We ran HSE06 on LaSb₂O₄Cl (P4/mmm, tetragonal) and found that its calculated E_g is 1.50 eV.
We ran r2SCAN on BiSb2Te (P-3m1) and found that its atomic volume is 32.9 Å3/atom.
When ThAg₂ (P6/mmm, hexagonal) is calculated with isotropic Eliashberg theory in PBEsol, the isotropic Migdal–Eliashberg critical temperature is 0.0 K.
When mercury indium sulfide (HgIn₂S₄) (Fd3̄m, cubic) is calculated with HSE06, the calculated E_g is 1.42 eV. When it is measured, the band gap is 2.0 eV (spinel).
We ran rev-vdW-DF2 on SbBO₃ (P2₁, monoclinic) and found that its atomic volume is 14.1 Å3/atom.
When KNi₂Ge₂ (I4/mmm, tetragonal) is calculated with r2SCAN, the crystallographic density D_x is 4.95 g/cm³, the ΔE vs. competing phases is 104 meV per atom, the energy of cohesion is 3.75 eV/atom and the density of states at the Fermi energy is 0.52 per eV per atom.
We ran DD-RSH-CAM with spin-orbit coupling on AgGaTeSe (Pna21) and found that its calculated excess of the smallest direct bandgap over the fundamental bandgap at the DD-RSH-CAM level is 0.00 eV.
When CaCuZn (P6̄m2, hexagonal) (no spin) is calculated with r2SCAN, the atomic volume is 20.6 Å3/atom.
We ran r2SCAN on CuMg3O4 (Cmmm) and found that its crystallographic density D_x is 4.41 g/cm³, its ΔE vs. competing phases is 52 meV per atom and its energy of cohesion is 4.92 eV/atom.
When HgVO₃ (P1̄, triclinic) is calculated with r²SCAN+D4, the total (electronic + ionic) dielectric constant is 15.2.
When LiInTe2 (P3m1) is calculated with r²SCAN, of the electrons alone, at long wavelengths, the linear birefringence is 0.540 and the index of refraction (n) is 2.933.
When thorium hexaboride (ThB₆) (Pm3̄m, cubic) is calculated with r2SCAN, the net magnetic moment μ is 0.00 μB/atom.